Simulation summary

formula	space group	functional	result
NiIn2O5	C2/c, No. 15	r2SCAN+U	formation energy from the elements -1.37 eV atom⁻¹
Al2RuVO6	R3, No. 146	r2SCAN+U	magnetic moment per atom 0.10 Bohr magnetons per atom